First-principles data

| Compound | System | Method | Remark | Result |
|---|---|---|---|---|
| A-type lanthanum oxide | (N_{O} + N_{O}) complex, defect charge +2, pair on a 6-fold O site and a 4-fold O site, point group Cs | PBEsol at r2SCAN's lattice | - | bond length r(N–N) in the defect center 1.259 Å |
| 2H-aluminum nitride | (Y_{Al} + N_{i}) complex, defect charge +3, C1 point symmetry | PBEsol at r2SCAN's lattice | the structure may be metastable in r2SCAN | shortest N–N bond length at the defect 1.260 Å |